First-principles data

## otherwise clean Si(111)-2×2 with adatoms, band of the Si-Cl stretch of Cl bonded to Si (mixed with the motion of the slab's own bonds; one mode per cell) at the reacting site before the step Cl* + H* → HCl(g) (at an adatom and the nearest rest atom (Si-Cl and Ge-H)), cell covering 1.5 square nanometres
rev-vdW-DF2 results
remark: not checked against measurements
surface-normal component of the infrared intensity per cell: 79 km/mol

## hexagonal lanthanum oxide, Au dopant on a La site (AuLa)
r2SCAN results
remark: the spin is unsure
Au local moment for q = +3 (PAW sphere): 0.03 μB

## O vacancy with 2 N in place of 2 O beside it near the interface of Al2O3 on GaN(0001), amorphous Al2O3 on GaN(0001) (Ga face), interface no. 1, 0.8 Å from the interface into the Al2O3
TASK results
remark: one site in one model; a metastable level in HSE06; the glass itself may hold the carrier; involves a charge at which two N have bonded as N2 or its anion; the defect moves or rebonds away from this site; includes a wider rearrangement of the stack; the same calculation in HSE06 missed its lab check
thermodynamic charge transition level ε(+3/+2) referenced to the GaN valence band maximum: 0.56 eV
thermodynamic charge transition level ε(+2/+1) referenced to the GaN valence band maximum: 0.49 eV

## nitrogen at the Σ7 (111) twist boundary in face-centered cubic copper, solute coverage of one atom per 1.16 nm²
r2SCAN results
remark: only its sign was checked against measurements
ΔW_sep per solute atom (Rice-Wang), solute at the most stable site of either fracture surface, negative for embrittlement: -0.02 eV
change in work of separation per unit area (solute at its most stable site on either fracture surface): 0.00 J/m²

## bare Cu2O(111), O atom (bonded to H and C, and to Cu of the surface; donating an H bond to O) of intact adsorbed EtOH, coverage 0.81 per nm²
r2SCAN on r2SCAN+rVV10 geometries results
remark: another termination may be more stable; the surface is metastable, as it has a lower form; includes a rearrangement of the slab
initial-state Bader charge of O (no core hole): -1.20 e
Q_Bader of O (final state, incl. core-hole charge): -0.81 e
extra electrons in the adsorbate's Bader volumes with the core hole relative to the ground state (overestimate of charge transfer): 0.25

## a-Ga-Zn-O (cation ratio Ga:Zn = 1:1), Ga atom (bonded to 4 O; 3.57 Å from the defect) at interstitial H (charge -1; as H on metal; nearest metals Ga at 1.5 Å, Zn at 2.8 Å, Zn at 2.9 Å, Ga at 3.1 Å and Ga at 3.2 Å)
r2SCAN results
remark: not checked against measurements; a learned potential made the glass; usually not the lowest form at this charge; without the cell's charged background, about 0.2 eV higher per unit of positive charge; with the core hole its sign may differ
initial-state Ga 1s core-level binding energy shift relative to the Ga average in the defect-free film: -0.22 eV
initial-state chemical shift of the Ga 1s XPS binding energy from the same atom's defect-free value: -0.04 eV

## low-density a-InGaZnO4 (ρ = 4.75 g/cm³), Zn atom (bonded to 5 O; to 4 O without the defect; 3.85 Å from the defect) at an O vacancy (charge +2; the missing O was bonded to 2 Ga and 2 Zn; nearest metals Ga at 1.7 Å, Zn at 2.1 Å, Ga at 2.5 Å, Zn at 2.7 Å and Ga at 3.1 Å)
HSE06 on r2SCAN geometries results
remark: such values missed their lab check; a learned potential made the glass; includes a lasting rearrangement of the glass; the sign means little, as η is near 1
C_Q (e²qQ/h) of ⁶⁷Zn: -19.4 MHz

## interstitial Au in amorphous Ti47N33O20, relaxed from the largest voids, site-averaged
RPBE on r2SCAN geometries results
remark: the same calculation in r2SCAN missed its lab check; a learned potential made the glass; other atoms move most in some hops; single hops understate the barrier to diffusion
lowest single-hop migration barrier: 1.47 eV
insertion energy at the transition state of the easiest hop, with respect to bulk Au: 3.25 eV